We ran WC on Y6ScInN8 in P2/m (remark: doubtful: it includes the strain energy of another functional's geometry) and found that its formation energy from the elements is -1.63 eV per atom.

When VCoO4 in Cmmm, no. 65 (-1% biaxial strain in the (100) plane) is calculated with GGA-PBEsol, the near-Fermi-level density of states (DOS, window half-width ≈ 0.2 eV) is 0.492 states/eV per atom, the E_strained − E_unstrained is 3.906 meV atom⁻¹ and the mean in-plane stress σ_∥ (positive = tensile) is -6.723 GPa.